Simulation summary

* Co₂NiAl₃ (P3m1): EAM (force field) bulk modulus K 74 GPa